Formula; Space group; System; Theory; Result
cubic BiISr2; No. 227; temperature: 300; Boltzmann equation in r²SCAN+rVV10; "BTE-calculated mean phonon thermal conductivity κ_ph at 300 K using the r²SCAN functional 0.91 W/(m·K); smallest principal value of the lattice thermal conductivity tensor at 300 K from the Boltzmann transport equation with r²SCAN 0.91 W/(m·K); κ_ph anisotropy ratio (max/min, 300 K, r2SCAN-BTE) 1.00; mean ratio of phonon line width to phonon frequency at 300 K (DFT-BTE, r2SCAN) 3.51 %; relative coherence contribution to the lattice thermal conductivity at 300 K (BTE, r2SCAN) 11.30 %"
cubic ordered Mg0.75Zn0.25O; No. 221; temperature: 300, grain: 20; Boltzmann equation in r²SCAN; "BTE-calculated mean phonon thermal conductivity κ_ph at 300 K using the r²SCAN functional 23.00 W/(m·K); smallest principal value of the lattice thermal conductivity tensor at 300 K from the Boltzmann transport equation with r²SCAN 23.00 W/(m·K); κ_ph anisotropy ratio (max/min, 300 K, r2SCAN-BTE) 1.00; mean ratio of phonon line width to phonon frequency at 300 K (DFT-BTE, r2SCAN) 1.51 %; relative coherence contribution to the lattice thermal conductivity at 300 K (BTE, r2SCAN) 2.72 %; r²SCAN κ_l,avg at T = 300 K and grain size d = 20 nm 7.2 W/(m·K)"
tetragonal Al2Ge3Os2Ru; No. 118; temperature: 300; Boltzmann equation in r²SCAN; "BTE-calculated mean phonon thermal conductivity κ_ph at 300 K using the r²SCAN functional 1.32 W/(m·K); smallest principal value of the lattice thermal conductivity tensor at 300 K from the Boltzmann transport equation with r²SCAN 0.86 W/(m·K); κ_ph anisotropy ratio (max/min, 300 K, r2SCAN-BTE) 1.81; mean ratio of phonon line width to phonon frequency at 300 K (DFT-BTE, r2SCAN) 3.76 %; relative coherence contribution to the lattice thermal conductivity at 300 K (BTE, r2SCAN) 31.50 %"
rhombohedral CsH3Mg; No. 166; temperature: 300; Boltzmann equation in r²SCAN; "BTE-calculated mean phonon thermal conductivity κ_ph at 300 K using the r²SCAN functional 4.64 W/(m·K); r2SCAN phonon thermal conductivity κ_ph in the direction of poorest heat conduction at 300 K 4.58 W/(m·K); ratio of the largest to the smallest principal lattice thermal conductivity at 300 K calculated with r2SCAN 1; mean relative phonon linewidth at 300 K (r2SCAN) 3.0 %; relative coherence contribution to the lattice thermal conductivity at 300 K (BTE, r2SCAN) 4.00 %"